MgTlSbCl6 (P312); rMS-RPBEl; volume 34 Å3/atom